Task: estimate the optB88-vdW//rev-vdW-DF2 result for the reaction Al(Me-amd)(CH3)* → Al(CH3)* + Me-amd* on Ru(0001) (Me-amd: N,N'-dimethylacetamidinate) (remark: the same calculation in rev-vdW-DF2 missed its lab check).
Answer: activation barrier from the adsorbed reactant 0.36 eV

Q: What does RPBE//rev-vdW-DF2 give for the reaction CH3CH* → CH2CH* + H* on Mo(111)?
A: The activation barrier from the adsorbed reactant is 0.36 eV.

Task: estimate the optB88-vdW//rev-vdW-DF2 result for the reaction NH3* → NH2* + H* on Rh(111) precovered with 1.9 (Cp) per nm² (1.57 nm² cell) (remark: the same calculation in rev-vdW-DF2 missed its lab check on clean surfaces' barriers).
Answer: activation barrier from the adsorbed reactant 1.31 eV, reverse activation barrier from the separately adsorbed products 1.17 eV and energy of the transition state relative to the gas-phase reactant 0.41 eV

Q: What does RPBE//rev-vdW-DF2 give for the H-transfer step from adsorbed BHCl to the Ir(111) surface, BHCl* → BCl* + H* (remark: the saddle is mainly another motion than the bond's breaking)?
A: The activation barrier from the adsorbed reactant is 0.13 eV.